First-principles data

With harmonic transition-state theory on RPBE//rev-vdW-DF2, we obtain for the reaction Ni(CH2CCH2)(Cp)* → Ni(Cp)* + CH2CCH2* on Si-terminated NiSi2(111) (remark: the barrier may be far too high, as the path may not begin at the reactant's lowest pose) a log10 k_fwd (s⁻¹) at 200 °C of 6.8, a log10 k_fwd (s⁻¹) at 300 °C of 8.0, a log10 k_fwd (s⁻¹) at 400 °C of 8.8 and a log10 of the backward rate constant in site⁻¹ s⁻¹ at 300 °C and unit coverages of 2.5.

Calculations on the reaction Si-H + H2 → Si-H + H2 of one molecule with one Si-H bond in hydrogenated amorphous silicon, with 10% H (modelled as H12Si108) (at one 1.5 Å bond picked as typical, with the attacked Si bonded to H at 1.50, Si at 2.33, Si at 2.35 and Si at 2.48 Å, and the leaving H to 1 Si, in the product) with r²SCAN+rVV10 (remark: a learned potential made the glass) yield a Bader atomic charge Q of the attacked silicon centre of 0.61 e and an AIM charge on the attacking hydrogen atom from the reactant molecule of -0.62 e.

With r²SCAN-D4//ωB97X-D3(BJ), we obtain for the gas-phase ion-pair formation e⁻ + SiMe2Et → SiMe2⁻ + C2H5⁺ + e⁻ (remark: not checked against measurements) a thermodynamic energy threshold E_thr at 0 K of 10.22 eV.

With r²SCAN on r²SCAN+rVV10 geometries, we obtain for intact adsorbed ZrCp(NMe2)3 on a-SiO2 (4.1 Si-CH3/nm²) (coverage 0.69 per nm²) (remark: one small patch, and a learned potential made the glass) a change in the vacuum energy level from the adsorbate-free to the adsorbate-covered surface of 0.14 eV.